DFT results

HSE06 run on triclinic C28H24O4 (P-1) finished: computed VBM–CBM gap = 3.1 eV
r²SCAN run on monoclinic RhCuCa2O6 (P2_1/c) finished: computed VBM–CBM gap = 0.0 eV
r²SCAN+U run on orthorhombic CrMgSi2O6 (Pbca) finished: computed VBM–CBM gap = 2.3 eV
HSE06 run on rhombohedral PuIn2NaI6 (R3) finished: computed VBM–CBM gap = 2.2 eV